Calculated properties

Task: estimate the r²SCAN result for hexagonal SnMnZr (P6₃/mmc, no. 194).
Answer: ħω_p 3.62 eV, rms Fermi velocity ⟨v_F²⟩^(1/2) 3.72 ×10⁵ m/s, electrical resistivity times electron MFP 15.4 ×10⁻¹⁶ Ω m², ω_p,min 2.87 eV, plasma frequency along the direction where it is highest 4.77 eV and electrical resistivity times electron mean free path (ρ·λ) for transport along the best axis 9.26 ×10⁻¹⁶ Ω m²

Q: What does r²SCAN give for tetragonal Sn₃La₆O₂ (I4/mmm, no. 139)?
A: The ħω_p is 2.21 eV, the rms Fermi velocity ⟨v_F²⟩^(1/2) is 3.27 ×10⁵ m/s, the electrical resistivity times electron MFP is 35.8 ×10⁻¹⁶ Ω m², the ω_p,min is 1.01 eV, the plasma frequency along the direction where it is highest is 2.61 eV and the electrical resistivity times electron mean free path (ρ·λ) for transport along the best axis is 26.1 ×10⁻¹⁶ Ω m².

Task: estimate the r²SCAN result for tetragonal RhCo₂Ta₂ (P4/mbm, no. 127).
Answer: ħω_p 3.41 eV, rms Fermi velocity ⟨v_F²⟩^(1/2) 2.95 ×10⁵ m/s, electrical resistivity times electron MFP 13.8 ×10⁻¹⁶ Ω m², ω_p,min 2.92 eV, plasma frequency along the direction where it is highest 4.21 eV and electrical resistivity times electron mean free path (ρ·λ) for transport along the best axis 9.97 ×10⁻¹⁶ Ω m²

Task: estimate the r2SCAN+rVV10 result for monoclinic Tl₈Po₃ (C2/m, no. 12).
Answer: ħω_p 2.73 eV, rms Fermi velocity ⟨v_F²⟩^(1/2) 6.12 ×10⁵ m/s, electrical resistivity times electron MFP 42.3 ×10⁻¹⁶ Ω m², ω_p,min 2.06 eV, plasma frequency along the direction where it is highest 3.17 eV and electrical resistivity times electron mean free path (ρ·λ) for transport along the best axis 32.3 ×10⁻¹⁶ Ω m²